Formula & System & Method & Remark & Result \\
\hline
cluster of 4 Sn atoms on adsorbate-free Si(100) in the p(2×2) buckled-dimer reconstruction & most stable 3D or vertical isomer & r2SCAN+rVV10 & - & shortest Sn-Sn distance within the cluster 2.89 Å; shortest distance to a surface Si atom 2.68 Å; net Hirshfeld spin moment on the cluster 0.8 μB; adhesion energy against the free cluster frozen in this shape (positive if bound) 7.01 eV \\
adsorbed tin cluster of 4 atoms on clean MgO(100) & minimum-energy surface-parallel geometry & r2SCAN+rVV10 & the flat form isn't level & shortest Sn-Sn distance within the cluster 2.75 Å; shortest distance to a surface O atom 2.44 Å; net Bader charge on the cluster -0.20 e; net Hirshfeld spin moment on the cluster 0.0 μB; adhesion energy against the free cluster frozen in this shape (positive if bound) 2.14 eV \\
Sn4 cluster adsorbed on clean alpha-Al2O3(0001) & minimum-energy surface-parallel geometry & r2SCAN+rVV10 & the flat form isn't level & shortest Sn-Sn distance within the cluster 2.79 Å; shortest distance to a surface O atom 2.28 Å; net Bader charge on the cluster 0.18 e; net Hirshfeld spin moment on the cluster 0.0 μB; adhesion energy against the free cluster frozen in this shape (positive if bound) 3.36 eV \\
3-atom Sn cluster on bare Ti-terminated TiN(111) & most stable 3D or vertical isomer & PBEsol & the program warned about an electronic state; the slab's magnetism may be an artefact & shortest Sn-Sn distance within the cluster 2.62 Å; shortest distance to a surface Ti atom 2.78 Å; net Bader charge on the cluster -0.71 e; net Hirshfeld spin moment on the cluster 0.8 μB; adhesion energy against the free cluster frozen in this shape (positive if bound) 3.32 eV \\